WC gives rock-salt magnesium selenide (Fm-3m) (at a pressure of 1.5 GPa) a volume of 19.9 Å^3/atom.

HSE06 gives Al3Co2 (P-3m1) a volume of 13.2 Å^3/atom.

TM gives TaCu3Se3Te (R3m) a volume of 22.5 Å^3/atom.

r2SCAN gives Cu3Mg2Sb (P-3m1) a volume of 16.2 Å^3/atom.